amorphous HfO2 with 6.7 OH per nm², tetrakis(dimethylamido)hafnium adsorbed on a full inhibitor layer of phenylphosphonic acid (bound by PhPO3H2 + OH* → PC6H5O3* + H* + H2O; 3.3 per nm²), 1.19 nm² cell, gas at 10 Pa by transition-state theory on r2SCAN+rVV10 (remark: not checked against measurements; one patch of a glass that a learned potential made; with estimated vibrations) → base-10 logarithm of the equilibrium fractional coverage of the intact adsorbate at 250 °C, without reactions -6.3
(110) face of tungsten with a half monolayer of atomic oxygen adsorbed in threefold hollow positions (2×1 periodicity), HfCl4 adsorbed on a full inhibitor layer of (dimethylamino)trimethylsilane (bound by SiMe3(NMe2) → SiC3H9* + C2H6N*; 1.2 per nm²), 1.70 nm² cell, gas at 10 Pa by transition-state theory on optB88-vdW//r2SCAN+rVV10 (remark: not checked against measurements; with estimated vibrations) → base-10 logarithm of the equilibrium fractional coverage of the intact adsorbate at 250 °C, without reactions 0.0
α-cristobalite SiO2(101) slab terminated by single silanols at a coverage of 4.9 nm⁻², tetrakis(ethylmethylamido)hafnium adsorbed, 1.63 nm² cell, gas at 10 Pa by transition-state theory on ωB97M-V//r2SCAN+rVV10 (remark: not checked against measurements) → base-10 logarithm of the equilibrium fractional coverage of the intact adsorbate at 250 °C, without reactions -6.2
bare (111) face of copper, (2,4-dimethylpentadienyl)(ethylcyclopentadienyl)ruthenium adsorbed on a full inhibitor layer of acetylacetone (enol) (bound by Hacac → C5H7O2* + ½ H2; 2.7 per nm²), 1.48 nm² cell, gas at 10 Pa by transition-state theory on optB88-vdW//r2SCAN+rVV10 (remark: not checked against measurements; with estimated vibrations) → base-10 logarithm of the equilibrium fractional coverage of the intact adsorbate at 250 °C, without reactions -8.1
bare TiN(100), MoO2Cl2 adsorbed on a full inhibitor layer of 1-octanethiol (bound by OctSH → C8H17S* + ½ H2; 5.6 per nm²), less one molecule per cell,, 1.78 nm² cell, gas at 10 Pa by transition-state theory on r2SCAN+rVV10 (remark: not checked against measurements; the adsorbed precursor has a lower state, perhaps behind a barrier; the reference layer relaxed to a lower form; with estimated vibrations) → base-10 logarithm of the equilibrium fractional coverage of the intact adsorbate at 400 °C, without reactions -10.1
bare (0001) face of ruthenium, (cyclopentadienyl)tris(dimethylamido)hafnium adsorbed on a full inhibitor layer of benzenethiol (bound by PhSH → C6H5S* + ½ H2; 1.9 per nm²), less one molecule per cell,, 1.57 nm² cell, gas at 10 Pa by transition-state theory on rev-vdW-DF2//r2SCAN+rVV10 (remark: not checked against measurements; the inhibitors move aside, over an unknown barrier; with estimated vibrations) → base-10 logarithm of the equilibrium fractional coverage of the intact adsorbate at 250 °C, without reactions -4.4